{"compound": "Ta3V8Au", "space_group": "P3m1", "system": "neutral Ta vacancy (next to 1 Au, 3 Ta and 12 V), 36-atom cell, from the pure elements", "method": "LAK", "remark": "doubtful: it includes the strain energy of another functional's geometry", "E_f [eV]": 5.39}
{"compound": "Pd6Ge2S", "space_group": "P31m", "system": "neutral Ge vacancy, 27-atom cell, from the pure elements", "method": "r2SCAN", "E_f [eV]": 1.41}